Calculated properties

Crystal, Space group, System, Functional, Remark, Result, experimental value
tetragonal ZrTiN2, "P4/mmm, #123", -, r2SCAN, -, D(E) averaged from about 0.2 eV below to about 0.2 eV above EF 0.402 states/eV per atom; mean magnitude of the group velocity on the Fermi surface 7.551 10⁵ m/s, -
hexagonal Zr6FeTe2, "P-62m, #189", (0001)-plane biaxial strain: -1.5%, MS2, -, D(E) averaged from about 0.2 eV below to about 0.2 eV above EF 0.897 states/eV per atom, -
tetragonal BaTi2SnO6, "P4/mmm, #123", -, MACE-MPA-0+D3(BJ) (machine-learned potential), -, E_f -2.86 eV per atom, -
ScSbSeTe2, -, "free-standing 2D crystal, +4% equibiaxial in-plane strain", GLLB-SC, -, electron band mass 0.35 mₑ, -
tetragonal ScGaN2, "P4/mmm, #123", "+1% biaxial strain in (100), no Poisson relaxation", PBEsol, -, calculated bandgap 0.00 eV, -
trigonal CdZnS2, "P3m1, #156", -1.2% [1-100] uniaxial strain, PBEsol, -, a-axis length 3.902 Å; lattice parameter c 6.534 Å; calculated density 4.622 g/cm3; average nearest-neighbor distance 2.367 Å; shortest bond length from Zn to its first coordination sphere 2.313 Å; maximum distance from Zn to its first-shell neighbors 2.375 Å, -
tetragonal Sr2AlNbO6, "P4/mmm, #123", (001)-plane biaxial strain: -1.6%, optB88-vdW, -, calculated lowest direct band-gap energy E_dir 1.006 eV, -
orthorhombic SiZrO4, "Pmmn, #59", -, PBEsol, doubtful: it includes the strain energy of another functional's geometry, E_f -2.71 eV per atom, SiZrO4 (phase not stated): formation enthalpy -2034.7 kJ/mol (298 K)